{"formula": "Cl at the Σ7 (21-30)[0001] symmetric tilt grain boundary in hcp Ru", "case": "areal solute density 1.64 atoms/nm²", "xc": "RPBE", "remark": "the same calculation in r2SCAN missed its lab check", "segregation energy at the most stable site, relative to the most stable site in bulk Ru (negative = bound) [eV]": -1.91}